Simulation summary

TmCo2Ga3 (Cmcm) by Meep, on r2SCAN => contrast of the mask's dense lines 93.4 %, mask's difference in best focus between two pitches 8.3 nm